DFT results

| Compound | Symmetry | Functional | Modulus of rigidity [GPa] | Young's modulus [GPa] |
|---|---|---|---|---|
| CuTaO3 | C2/m, monoclinic | r2SCAN+U | 31 | 80 |
| Fe3NiP2 | Pmc21 | r2SCAN | 98 | 256 |
| Ca8Mg8(NO4)(AsO4)7F8 | C2 | r2SCAN | 42 | 109 |
| CaPbO3 (calcium metaplumbate) | P-1, triclinic | r2SCAN | 49 | 126 |
| CuMnCl3 | R-3, rhombohedral | r2SCAN+U+rVV10 | 13 | 33 |
| BaPr2NiO5 | Immm, orthorhombic | r2SCAN+U+rVV10 | 62 | 160 |
| MgMo2O2(PO4)2 | P1, triclinic | r2SCAN+U | 47 | 120 |
| Rb2US4 | I4/mmm, tetragonal | r2SCAN+rVV10 | 14 | 37 |